First-principles data

## silicon-I, N–Zn complex (N(Si)–Zn(Si)), charge 0, spin 1/2, about Cs symmetry, nucleus: Si with 4 Si at 2.36 to 2.38 Å, 2.36 Å from the atom with the most spin, mean of 2 alike
r²SCAN on HSE06 geometries results
Voronoi spin population of the atom: 0.040 electrons